| Compound | Symmetry | System | Theory | Remark | Result |
|---|---|---|---|---|---|
| rhodium triarsenide (RhAs<sub>3</sub>) | Im-3, #204 | Ru atom occupying a Rh lattice site, 1 of 8 replaced | r²SCAN+rVV10 | - | energy of substitution 0.71 eV |
| CaLaSe<sub>2</sub> | P4/mmm, #123 | neutral La monovacancy, vs. pure elements, 32 atoms/cell | r²SCAN+SOC | doubtful: it includes the strain energy of another functional's geometry | formation energy E<sub>f</sub> 1.88 eV |
| La<sub>6</sub>BiO<sub>12</sub> | R-3, #148 | Cl atom occupying an O lattice site (next to 1 Bi), 1 of 24 replaced | HSE06 | doubtful: the cell isn't fully relaxed | DOS within ~0.4 eV of E<sub>F</sub> 0.540 states/eV per atom |
| Na<sub>2</sub>LiTaS<sub>4</sub> | P-42m, #111 | W atom occupying a Ta lattice site, 1 of 4 replaced | PBEsol | - | energy of substitution 2.50 eV |
| SrPbTeO<sub>6</sub> | P312, #149 | neutral O monovacancy, 27 atoms per supercell | HSE06 | - | mean outward relaxation of the nearest neighbours around the defect -0.018 Å; max. displacement of host atoms 0.549 Å |
| dimagnesium silicate (Mg<sub>2</sub>SiO<sub>4</sub>) | P-3m1, #164 | Ir atom occupying a Mg lattice site (site 1 of 2), 1 of 12 replaced | SCAN+rVV10 | - | energy of substitution 8.83 eV |
| Fe<sub>2</sub>Co<sub>5</sub>NiPd<sub>4</sub> | Cm, #8 | - | PBEsol | - | total magnetic moment per atom 1.36 μB per atom |
| MgCd3Se4 | P-43m | P substituting for Se, 1 in 16 | PBEsol | - | energy of substitution 2.29 eV |
| Ba<sub>2</sub>LaPd<sub>4</sub>Sn<sub>3</sub> | P-4m2, #115 | neutral native Sn interstitial, vs. pure elements, 30 atoms/cell | r²SCAN+SOC | doubtful: it includes the strain energy of another functional's geometry | formation energy E<sub>f</sub> 1.10 eV |
| TiCo6Si6 | P6/mmm | (10-11) surface, 3.6 Å film | r2SCAN | - | total magnetic moment per atom 0.68 μB per atom |
| Ca2RhGeSn | C2/m | neutral calcium vacancy (6-fold site), 30 atoms per supercell, pure elements as reference | MACE-MPA-0 (machine-learned potential) | - | formation energy E<sub>f</sub> 2.22 eV |
| Co<sub>5</sub>Pd | P-3m1, #164 | - | HISS | doubtful: the cells may be in different spin or electronic states, so their differences needn't come from the stated change | DOS within ~0.2 eV of E<sub>F</sub> 0.171 states/eV per atom; spin polarisation in the vicinity of the Fermi level 20.04 %; largest local magnetic moment (spin contribution) 2.273 Bohr magnetons |